DFT results

amorphous Al$_2$O$_3$ sandwiched between TiN(001) electrodes, O atom (bonded to 3 Al at 1.73 to 1.82 Å; 2.7 Å from the defect's centre; 3.8 Å into the amorphous Al2O3 from the electrode's outer plane) at interstitial O (1.9 Å into the amorphous Al2O3 from the electrode's outer plane) in a stack / r²SCAN ΔSCF (remark: atoms' shifts narrowly missed their lab check; one small model of the interface; the stack has a lower, rebuilt form; includes a wider rearrangement of the stack; the shift's zero is unsure by a few tenths of an eV) / O 1s binding energy shift with respect to the average in defect-free amorphous Al$_2$O$_3$ at 3–5.5 Å from the metal -0.18 eV